First-principles data

InLiO [P4/mmm, tetragonal]
functional: DFT-PBEsol
average DOS within approximately ±0.4 eV of the Fermi level: 0.164 states/eV per atom

BrGeI2Tl [Cm, monoclinic]
functional: DFT-PBEsol
mass per unit volume: 5.221 g/cm³
mean distance to the closest neighbouring atom: 2.762 Å
cell parameter a: 8.701 Å
cell length b: 8.131 Å
unit-cell edge length c: 5.500 Å
lattice angle β of the conventional cell: 93.35 deg

Hf2ZrSiO8 [I-4m2]
functional: LAK
formation energy per atom: -3.52 eV/atom

Ca2O6TiZr [P4/mmm, tetragonal], 2 GPa
functional: mBJ
calculated min. direct gap: 3.536 eV